{"compound": "Mg8CuAu2", "space_group": "C2/m", "method": "DFT (r2SCAN)", "average Mg Bader charge [e]": 1.43, "average Cu Bader charge [e]": -3.67, "average Au Bader charge [e]": -3.87}
{"compound": "praseodymium osmium arsenide PrOs4As12", "space_group": "Im-3, no. 204", "method": "DFT (r2SCAN)", "average Pr Bader charge [e]": 1.75, "average Os Bader charge [e]": -0.13, "average As Bader charge [e]": -0.10}
{"compound": "intermetallic RhIr2Al8", "space_group": "Immm, no. 71", "method": "DFT (r2SCAN)", "average Rh Bader charge [e]": -3.19, "average Ir Bader charge [e]": -5.21, "average Al Bader charge [e]": 1.70}
{"compound": "Ti3NbO8", "space_group": "C2/m", "method": "r²SCAN+U", "average Ti Bader charge [e]": 2.33, "average Nb Bader charge [e]": 2.88, "average O Bader charge [e]": -1.23}
{"compound": "intermetallic SmPdTl", "space_group": "P-62m, no. 189", "method": "DFT (r2SCAN)", "average Sm Bader charge [e]": 1.53, "average Pd Bader charge [e]": -1.05, "average Tl Bader charge [e]": -0.48}
{"compound": "intermetallic CaScZrPt2", "space_group": "I-4m2, no. 119", "method": "DFT (r2SCAN)", "average Ca Bader charge [e]": 1.41, "average Sc Bader charge [e]": 1.52, "average Zr Bader charge [e]": 1.45, "average Pt Bader charge [e]": -2.19}
{"compound": "potassium zinc fluoride K6ZnF12", "space_group": "R-3, no. 148", "method": "DFT (r2SCAN)", "average K Bader charge [e]": 0.90, "average Zn Bader charge [e]": 1.71, "average F Bader charge [e]": -0.59}
{"compound": "intermetallic W2Co5Rh", "space_group": "Amm2, no. 38", "method": "DFT (r2SCAN)", "average W Bader charge [e]": 0.78, "average Co Bader charge [e]": -0.17, "average Rh Bader charge [e]": -0.72}
{"compound": "Mg2Ni12P7", "space_group": "P-3", "method": "DFT (r2SCAN)", "average Mg Bader charge [e]": 1.69, "average Ni Bader charge [e]": 0.10, "average P Bader charge [e]": -0.66}
{"compound": "SbF4", "space_group": "P21/c", "method": "r²SCAN+rVV10", "average Sb Bader charge [e]": 2.87, "average F Bader charge [e]": -0.72}
{"compound": "Sc2Ti4Si3N3", "space_group": "C2/c, no. 15", "method": "DFT (r2SCAN)", "average Sc Bader charge [e]": 1.60, "average Ti Bader charge [e]": 1.50, "average Si Bader charge [e]": -1.18, "average N Bader charge [e]": -1.89}
{"compound": "CdGeAsP", "space_group": "Cc", "method": "DFT (r2SCAN)", "average Cd Bader charge [e]": 0.60, "average Ge Bader charge [e]": 0.66, "average As Bader charge [e]": -0.56, "average P Bader charge [e]": -0.71}
{"compound": "barium iridium oxide Ba3IrO6", "space_group": "P4/mnc, no. 128", "method": "DFT (r2SCAN)", "average Ba Bader charge [e]": 1.58, "average Ir Bader charge [e]": 2.30, "average O Bader charge [e]": -1.17}
{"compound": "BaAsSe3", "space_group": "Pna21, no. 33", "method": "r²SCAN+rVV10", "average Ba Bader charge [e]": 1.48, "average As Bader charge [e]": 0.52, "average Se Bader charge [e]": -0.67}
{"compound": "intermetallic Au8Zn2Al", "space_group": "C2/m, no. 12", "method": "DFT (r2SCAN)", "average Au Bader charge [e]": -0.42, "average Zn Bader charge [e]": 0.68, "average Al Bader charge [e]": 2.01}
{"compound": "intermetallic La3Ag11", "space_group": "Immm, no. 71", "method": "DFT (r2SCAN)", "average La Bader charge [e]": 1.56, "average Ag Bader charge [e]": -0.43}
{"compound": "C16H30NiO6", "space_group": "P-1, no. 2", "method": "r²SCAN+rVV10", "average Ni Bader charge [e]": 1.39, "average H Bader charge [e]": 0.06, "average C Bader charge [e]": 0.25, "average O Bader charge [e]": -1.21}
{"compound": "La6MgNi2", "space_group": "Immm", "method": "DFT (r2SCAN)", "average La Bader charge [e]": 0.64, "average Mg Bader charge [e]": -0.53, "average Ni Bader charge [e]": -1.64}
{"compound": "lithium thallium magnesium chloride Li3Tl3MgCl8", "space_group": "R-3m, no. 166", "method": "r²SCAN+rVV10", "average Li Bader charge [e]": 0.92, "average Tl Bader charge [e]": 0.72, "average Mg Bader charge [e]": 1.74, "average Cl Bader charge [e]": -0.83}
{"compound": "lanthanum cobalt germanide LaCo3Ge2", "space_group": "P63/mmc, no. 194", "method": "DFT (r2SCAN)", "average La Bader charge [e]": 1.45, "average Co Bader charge [e]": -0.07, "average Ge Bader charge [e]": -0.62}
{"compound": "intermetallic TaMo6", "space_group": "R-3, no. 148", "method": "DFT (r2SCAN)", "average Ta Bader charge [e]": 0.48, "average Mo Bader charge [e]": -0.08}
{"compound": "CsHgSiTe3", "space_group": "C2/m, no. 12", "method": "r²SCAN+rVV10", "average Cs Bader charge [e]": 0.78, "average Hg Bader charge [e]": 0.14, "average Si Bader charge [e]": 0.75, "average Te Bader charge [e]": -0.56}
{"compound": "SrSnTeSe", "space_group": "Pmm2, no. 25", "method": "r²SCAN+rVV10", "average Sr Bader charge [e]": 1.48, "average Sn Bader charge [e]": 0.80, "average Te Bader charge [e]": -1.20, "average Se Bader charge [e]": -1.08}
{"compound": "iron(III) vanadate", "space_group": "P-1, no. 2", "method": "r²SCAN+U+rVV10", "average Fe Bader charge [e]": 2.00, "average V Bader charge [e]": 2.30, "average O Bader charge [e]": -1.08}
{"compound": "intermetallic Cu3Au2Al", "space_group": "Cmmm, no. 65", "method": "DFT (r2SCAN)", "average Cu Bader charge [e]": -0.12, "average Au Bader charge [e]": -0.56, "average Al Bader charge [e]": 1.48}
{"compound": "intermetallic Fe2Pd3Pt4", "space_group": "C2/m, no. 12", "method": "DFT (r2SCAN)", "average Fe Bader charge [e]": 0.96, "average Pd Bader charge [e]": -0.08, "average Pt Bader charge [e]": -0.42}
{"compound": "intermetallic Y2PdCuGa4", "space_group": "Amm2, no. 38", "method": "DFT (r2SCAN)", "average Y Bader charge [e]": 1.64, "average Pd Bader charge [e]": -1.17, "average Cu Bader charge [e]": -0.65, "average Ga Bader charge [e]": -0.36}
{"compound": "yttrium rhodium gallium silicide Y3Rh9Ga3Si2", "space_group": "P-62m, no. 189", "method": "DFT (r2SCAN)", "average Y Bader charge [e]": 1.70, "average Rh Bader charge [e]": -0.89, "average Ga Bader charge [e]": 0.41, "average Si Bader charge [e]": 0.82}
{"compound": "calcium plutonium titanium nitride Ca2PuTiN4", "space_group": "P2/m, no. 10", "method": "DFT (r2SCAN)", "average Ca Bader charge [e]": 1.43, "average Pu Bader charge [e]": 1.96, "average Ti Bader charge [e]": 2.02, "average N Bader charge [e]": -1.71}
{"compound": "calcium lanthanum copper silicide CaLaCuSi3", "space_group": "Fmmm, no. 69", "method": "DFT (r2SCAN)", "average Ca Bader charge [e]": 1.40, "average La Bader charge [e]": 1.44, "average Cu Bader charge [e]": -0.61, "average Si Bader charge [e]": -0.74}
{"compound": "Sc3RhIn2Al3", "space_group": "P-62m", "method": "DFT (r2SCAN)", "average Sc Bader charge [e]": 1.51, "average Rh Bader charge [e]": -3.56, "average In Bader charge [e]": -2.03, "average Al Bader charge [e]": 1.02}
{"compound": "PrMn2O5", "space_group": "Pbam", "method": "r²SCAN+U", "average Pr Bader charge [e]": 2.27, "average Mn Bader charge [e]": 1.90, "average O Bader charge [e]": -1.21}